| Compound | Space group | experimental value | Functional | Result |
|---|---|---|---|---|
| Au3K2RbSb2 | #166 | - | r2SCAN+rVV10 | −ΔE_rxn for O2 uptake 5.40 eV per molecule; first-step O2 uptake by mass 4.0 % |
| MgFe2O4 | Imma | MgFe2O4 (Fd-3m): formation enthalpy = -341.4 kcal/mol, or -2.115 eV/atom (298 K) | DFT (r2SCAN) | formation enthalpy -2.08 eV per atom |
| RbKMg2F6 | Fm-3m | - | the Wannier-Mott model (on r2SCAN's masses and permittivity) | Wannier-Mott exciton binding energy 1.279 eV; exciton radius in the hydrogenic Wannier-Mott model 2.7 angstrom |
| TiNb2B4 | Immm | - | DFT (PBE) | calculated band gap 0.00 eV |